InGaSb2 (space group P3m1), -2% biaxial strain in the (0001) plane
functional: GGA-PBEsol
lowest optical phonon at the zone centre (negative if imaginary): 28.81 cm⁻¹

Cs2IBr (space group Fm-3m)
functional: GGA-PBE
lowest optical phonon at the zone centre (negative if imaginary): 45.41 cm⁻¹